* monoclinic HfSnS₂Se₂ (space group P2/m): MACE-MPA-0+D3(BJ) (machine-learned potential) bulk modulus 36 GPa
* monoclinic ordered Hf₀.₅Ti₀.₅AsBr (space group Pm): MACE-MPA-0+D3(BJ) (machine-learned potential) bulk modulus 31 GPa
* tetragonal K₅SrCaP₃ (space group I-4m2): r²SCAN bulk modulus 24 GPa
* zinc-blende SiGe (space group F-43m): PBE bulk modulus 74 GPa